Within PBEsol, Ru2Ni3Si10 (Immm) is found to have a V/N of 13.7 Å³/atom.
SnSi₄GeC₄ (Cm) was studied in PET-OMAD-S (machine-learned potential), where its V/N equals 13.0 Å³/atom.